Computed values

- slab model of the orthorhombic Pca21 ZrO2 (011) surface (free-standing, 8 cation layers), polar c axis, 2 O replaced with F (2 F per O) on each face of a 38 Å² surface cell: r²SCAN+rVV10 (remark: not checked against measurements; it may have no barrier to the lower form; only metastable) mean bond length in cation layer 7 (counted from the polarization's positive face) 2.130 Å, mean bond length in cation layer 8 (counted from the polarization's positive face) 2.060 Å
- a free-standing (101) film of 12 cation layers cut from polar orthorhombic (Pca21) Hf0.5Zr0.5O2, polar axis c, Hf and Zr in alternate planes, 1×2 cell, with 1 × (O²⁻ added on the positive face and O²⁻ taken off on the negative face) per 74 Å² cell: r²SCAN+rVV10 (remark: not checked against measurements) mean bond length in cation layer 7 (counted from the polarization's positive face) 2.140 Å, mean bond length in cation layer 8 (counted from the polarization's positive face) 2.139 Å, mean bond length in cation layer 9 (counted from the polarization's positive face) 2.140 Å, mean bond length in cation layer 10 (counted from the polarization's positive face) 2.139 Å, mean bond length in cation layer 11 (counted from the polarization's positive face) 2.123 Å, mean bond length in cation layer 12 (counted from the polarization's positive face) 2.066 Å
- slab model of the orthorhombic Pca21 HfO2 (101) surface (free-standing, 8 cation layers), polar axis [001], H2O-covered surfaces (5 H2O/36 Å² each): r²SCAN+rVV10 (remark: not checked against measurements; it may have no barrier to the lower form; only metastable) mean bond length in cation layer 7 (counted from the polarization's positive face) 2.127 Å, mean bond length in cation layer 8 (counted from the polarization's positive face) 2.123 Å